First-principles data

r²SCAN gives ScTiN in Pnma a volume of 14.3 Å³ per atom.
SevenNet-l3i5 (machine-learned potential) gives Ag2Ba2SeTeF2 in P4mm a volume of 24.6 Å³ per atom.
mTASK gives beta-USi2 in P6/mmm a density of states within about 0.2 eV of the Fermi level of 1.181 states/eV per atom, a mean Fermi velocity of 2.730 10⁵ m/s, a spin polarisation near the Fermi level of 49.08 % and a largest spin moment on one atom of 2.220 μB.
PBEsol+SOC predicts that the (001) Fe4ZrSi2 surface in P42/mnm (t_film = 3.7 Å) has a density of states within about 0.2 eV of the Fermi level of 1.389 states/eV per atom, a largest spin moment on one atom of 2.572 μB and a largest orbital moment on one atom, in size of 0.080 μB.
BLYP gives the (001) sodium bifluoride surface in Pnnm (t_film = 6.9 Å) an electron affinity of 1.56 eV.
r²SCAN+D3(BJ) predicts that a freestanding sheet of SnZrSe4 in Pmn21 (1 ML) (remark: doubtful) has a work function of 6.15 eV.
PBEsol gives the (11-20) Ni3PdPt2 surface in P3m1 (t_film = 6.7 Å) a magnetic moment of 0.54 μB per atom.
PBEsol predicts that Rh3Ni in Pmmm (remark: without LO-TO splitting) has a highest zone-center phonon of 250 cm⁻¹.
HISS predicts that calcium carbonate in P-1 has a calculated smallest direct gap of 8.137 eV.
r²SCAN+SOC predicts that Zn substituting for Ga (5-fold site) in Ca2Pt4AgGa3 in P-4m2 (1 in 12) has a density of states within about 0.4 eV of the Fermi level of 0.350 states/eV per atom.
r²SCAN gives a (100) film of TiWCu (about 8 Å thick (on the ordered crystal's own axes), with Pt for the outermost Cu) a work function of 4.11 eV.
PBEsol+DMFT gives CoMnBaP2 in I-4m2 a largest lasting moment of a d shell in the paramagnet of 0.513 μB, a largest instantaneous moment of a d shell of 2.021 μB and a mass enhancement of the quasiparticles of 1.445.
r²SCAN+D3(BJ)-ATM gives Zn2BiSbO6 in R-3 a calculated widest gap near the Fermi level of 2.736 eV and a calculated gap between filled and empty levels of 2.736 eV.
r²SCAN predicts that the (001) InAgBaP2 surface in C2/m (t_film = 9.1 Å) has an electron affinity of 2.31 eV.
rMS-RPBEl predicts that neutral H at an interstitial site (H_i) in Sn3Si5C2Ge6 in P1 (32-atom simulation cell, with respect to the elemental phases) (remark: doubtful: it includes the strain energy of another functional's geometry) has a formation energy of -0.78 eV.
r²SCAN+D3(BJ) gives Sc on the Y site (Sc_Y) in Ga12PdY4 in Im-3m (12.5% Sc doping) (remark: doubtful) a density of states within about 0.4 eV of the Fermi level of 0.229 states/eV per atom.